Computed values

* monoclinic HfO2(-111) bearing 2.3 terminal OH and 2.3 bridging OH per nm² (hydroxylated), reaction O-H* + InCp → O-In* + CpH (first ligand exchange), 1.31 nm² surface cell: HSE06-D3(BJ)//r2SCAN+rVV10 (remark: not checked against measurements; other bonds change too) reaction energy (from the separated reactants to the separated products) 0.01 eV, reaction energy (from the separated reactants to the adsorbed products, before desorption) -0.66 eV, desorption energy of the gaseous product 0.67 eV
* Si-rich a-SiN:H with 13 at.% H (Si52N56H16 model), reaction Si-H + H2 → Si-H + H2 of one molecule with one Si-H bond, at one 1.49 Å bond picked for a low transition state, with the attacked Si bonded to 1 H, 2 N and 1 Si, and the leaving H to 1 Si: r2SCAN+rVV10 (remark: this method missed its lab check on reaction energies; the glass is a bond-switching model; an exchange, so it measures only a rearrangement of the glass) reaction energy (from the free gas and the empty glass, with the by-product removed to the gas, negative if favourable) 0.00 eV
* the reaction Mo(C6H6)2* → Mo(C6H6)* + C6H6* on Mo(321): optB88-vdW//rev-vdW-DF2 (remark: this method puts whole depositions too far uphill; an adsorbate's ring lies on the surface, and has nearly left its metal) reaction energy (each species adsorbed separately) -0.67 eV
* *WF6 + *H → *WF5 + *HF on W(110): optB88-vdW//rev-vdW-DF2 (remark: this method puts whole depositions too far uphill; an adsorbed state has a lower form, perhaps behind a barrier) reaction energy (each species adsorbed separately) -0.22 eV